PBEsol gives a (010)-oriented surface of hafnium platinum germanide (HfPtGe2) (Pmn21) (11.7 Å slab) (remark: doubtful: it includes the strain energy of another functional's geometry) a surface energy per unit area of 1.44 J/m^2.